r2SCAN+rVV10 run on Mg5Zr2Ta2 [#71] finished: density of states within about 0.4 eV of the Fermi level = 0.620 states/eV per atom
AM05 run on ordered Sc2Te2.5Se0.5 [#5] (remark: doubtful: it includes the strain energy of another functional's geometry) finished: energy of mixing from Sc2Te3 and Sc2Se3 in the R-3c structure = 11.64 meV/atom
MACE-MPA-0 (machine-learned potential) run on zircon-type LuCrO4, (110)-oriented surface, 9.9 Å thick layer finished: surface energy = 0.77 J/m2
HSE06 run on Au12CuIn3 [P4/mmm], Ga substituting for In (site 1 of 2), 1 in 6 finished: density of states within about 0.4 eV of the Fermi level = 0.267 states/eV per atom